DFT results

LAK predicts that a beryllium dopant on a magnesium site in layered hexagonal MgMoN2 (1/8 substitution) has a calculated widest gap near the Fermi level of 0.780 eV and a calculated gap between filled and empty levels of 0.780 eV. MS-PBEl predicts that a 2D sheet of Ge2Te3 has a density of states within about 0.4 eV of the Fermi level of 0.450 states/eV per atom.